DFT results

Crystal & System & Theory & Remark & Result \\
\hline
amorphous InGaZnO4 & O atom (bonded to 2 In and 1 Ga; 3.59 Å from the defect) at interstitial H (charge +1; as a hydroxyl; nearest metals In at 2.5 Å, In at 2.7 Å, Ga at 2.7 Å, Ga at 2.9 Å and In at 3.1 Å) & LAK on r2SCAN geometries & such values missed their lab check; a learned potential made the glass & quadrupole coupling C_Q of ¹⁷O 5.15 MHz \\
a-SiO2 (4.1 OH/nm²) & bis(ethylcyclopentadienyl)ruthenium adsorbed on a full inhibitor layer of butyltrihydroxysilane (bound by Si(nBu)(OH)3 + H* → SiC4H11O2* + H2O; 2.8 per nm²), 1.45 nm² periodic slab model & optB88-vdW//r2SCAN+rVV10 & not checked against measurements; one patch of a glass that a learned potential made; the slab has a lower form & molecular adsorption energy (negative if bound) -1.21 eV \\